Calculations on H2O adsorbed on a full inhibitor layer of (dimethylamino)trimethylsilane (bound by SiMe3(NMe2) + H* → SiC3H9* + C2H7N; 0.7 per nm²) on methylated amorphous SiO2 with 2.8 Si-CH3/nm² and 1.4 OH/nm² (model of SiOCH) (cell footprint 1.45 nm², gas pressure set to 10 Pa) with transition-state theory on optB88-vdW//r²SCAN+rVV10 (remark: r2SCAN+rVV10 missed its lab check on layers' densities and losses; one patch of a glass that a learned potential made; the slab may have a lower form) yield a lg θeq for molecular adsorption at 250 °C, with no reactions considered of -7.5.